First-principles data

With r²SCAN, we obtain for rhodium-site palladium in RhY<sub>4</sub> [I-42d, no. 122] (1 in 6) (remark: doubtful) a density of states N(E) averaged over approximately E<sub>F</sub> ± 0.4 eV of 0.971 states/eV per atom, a spin polarization near E<sub>F</sub> of 7.25 %, a net spin magnetization integrated over the cell of 6.189 μB and a largest local magnetic moment (spin contribution) of 0.092 μB.

Calculations on ScBi2SbSe6 [Cm] with HISS yield a theoretical band gap of 1.4 eV.

Calculations on Cu2SiSe3 [Cmc21] with MS2 (remark: doubtful: it includes the strain energy of another functional's geometry) yield a formation energy per atom of -0.2 eV per atom.

Calculations on Au<sub>8</sub>Nb<sub>3</sub>Ta [Immm, no. 71] with r²SCAN yield an incompressibility of 199 GPa.

With r²SCAN, we obtain for Sn substituting for Sb (next to 1 Al and 3 In) in In5AlAs4Sb2 [P1] (1 in 4) a theoretical energy separation between the highest filled and lowest empty states of 0.000 eV.

Calculations on the (001) facet of SiSn [I2<sub>1</sub>3, no. 199] (14.3 Å film, hydrogen-capped) with r²SCAN yield a density of states N(E) averaged over approximately E<sub>F</sub> ± 0.2 eV of 0.156 states/eV per atom and a surface energy γ relative to the bulk crystal and gas-phase H<sub>2</sub> of 0.006 J/m2.

Calculations on a neutral gold-on-rhodium antisite in AuIn<sub>3</sub>Rh<sub>2</sub>Y<sub>3</sub> [P31m, no. 157] (27-atom cell) with HSE06 yield a density of states N(E) averaged over approximately E<sub>F</sub> ± 0.4 eV of 0.512 states/eV per atom.

With LDA, we obtain for the (001) facet of GeN<sub>2</sub>Sr [P2<sub>1</sub>/c, no. 14] (13.1 Å film) (remark: doubtful: it includes the strain energy of another functional's geometry) a surface energy σ of 1.3 J/m2.

With r²SCAN, we obtain for CuS<sub>4</sub>Sc<sub>8</sub>Se<sub>2</sub>Zn [C2/m, no. 12] a density of states N(E) averaged over approximately E<sub>F</sub> ± 0.4 eV of 0.504 states/eV per atom and a ΔH<sub>mix</sub> relative to Sc<sub>4</sub>CuSeS<sub>2</sub> (P2/m) and Sc<sub>4</sub>ZnSeS<sub>2</sub> (P2/m) of 2.285 meV atom⁻¹.

With LDA, we obtain for Ba<sub>3</sub>In<sub>7</sub>Mg<sub>2</sub> [R-3m, no. 166] a density of states N(E) averaged over approximately E<sub>F</sub> ± 0.4 eV of 0.477 states/eV per atom.

Calculations on zinc-site nickel in CaZn [R-3m, no. 166] (1 in 14) with r2SCAN+rVV10 yield a density of states N(E) averaged over approximately E<sub>F</sub> ± 0.4 eV of 0.712 states/eV per atom.

With r²SCAN, we obtain for the (0001) facet of Se<sub>3</sub>Sn<sub>2</sub> [R-3c, no. 167] (13.0 Å film) an avg. NN distance r<sub>NN</sub> of 2.743 Å, a film thickness t from the outermost nuclear positions of 11.95 Å and a shortest nearest-neighbor distance of 2.725 Å.